{"compound": "W2SrBaO6", "space_group": "Fm-3m", "method": "PET-OMat-S (machine-learned potential)", "volume per atom [A^3/atom]": 14}
{"compound": "Bi2Sb2S3Se3", "space_group": "R3m", "method": "PET-OMat-S+D3(BJ) (machine-learned potential)", "modulus of rigidity (Hill average) [GPa]": 16.88, "E_Hill [GPa]": 43.38, "elastic constant C11 [GPa]": 71.45, "elastic constant C12 [GPa]": 25.87, "elastic constant C13 [GPa]": 21.69, "elastic constant C33 [GPa]": 37.78}
{"compound": "NaKI2", "space_group": "R-3m", "system": "-1.5% biaxial strain in the (0001) plane", "method": "GW (G0W0@PBE)", "computed Eg [eV]": 5.9}
{"compound": "Co8NbAl2W", "space_group": "P3m1", "method": "DFT-LDA", "electronic density of states near the Fermi level (within about 0.4 eV) [states/eV per atom]": 1.234, "spin polarization near the Fermi level [%]": -5.52, "largest local spin magnetic moment μ_spin [μ_B]": 0.276}